Computed values

1. lutetium fluoride (Pm-3m), started as Pm-3m: PET-OMat-S (machine-learned potential) cell volume per atom 19.2 A^3/atom
2. Mg2Zn2SeTe3 (Cm): GGA-PBEsol conduction-band effective mass 0.14 m_e
3. ZrPdAuAl (Imm2): DFT-LDA (remark: doubtful: it includes the strain energy of another functional's geometry) ΔE_mix vs. Fm-3m ZrAu2Al and Fm-3m ZrPd2Al -7.119 meV per atom
4. calcium silver phosphide (CaAg4P2) (Cmmm), -0.8% biaxial strain in the (001) plane: PET-MAD-S 1.6 (machine-learned potential) frequency of the lowest Γ-point optical mode (negative values denote imaginary frequencies) 71.74 cm^-1
5. ordered PtAl0.25Ga0.75Ge (P-43m), -2% uniaxial strain along [001]: GGA-PBEsol cell volume per atom 17.5 A^3/atom
6. 4H hexagonal silver, +2.4% uniaxial strain along [11-20]: r²SCAN+D3(BJ) electronic DOS in a window of about ±0.2 eV centered on the Fermi energy 0.262 states/eV per atom, Fermi velocity averaged over the Fermi surface 14.20 10⁵ m/s, energy relative to the unstrained structure 3.135 meV per atom, σ_uniaxial (tensile > 0) 2.185 GPa
7. potassium calcium zinc telluride (K2CaZn2Te4) (C2/m): r²SCAN+SOC ΔE_f -1.11 eV per atom
8. V3Ru intermetallic (Pm-3n), on the lattice of V3Co: r²SCAN electrical resistivity at 300 K 23.6 μΩ-cm
9. BaPt2Cu4 intermetallic (I4/mmm): HSE03 frequency of the lowest Γ-point optical mode (negative values denote imaginary frequencies) 67.60 cm^-1
10. MoAs2 (C2/m), +4.5% uniaxial strain along [001]: WC calculated E_gap 0.00 eV [experiment: unstrained MoAs2 (C2/m): band gap = 0 eV (a metal, no gap)]
11. Ti2Ta2SeS (Imma): BEEF-vdW electronic DOS in a window of about ±0.4 eV centered on the Fermi energy 0.603 states/eV per atom, ΔE_mix vs. P4/nmm TiTaSe and P4/nmm TiTaS 1.514 meV per atom
12. A15 V3Au (Pm-3n), +2.4% biaxial strain in the (001) plane, other dimensions held: GGA-PBEsol (remark: without LO-TO splitting) highest-frequency Γ mode without LO–TO splitting 227 cm^-1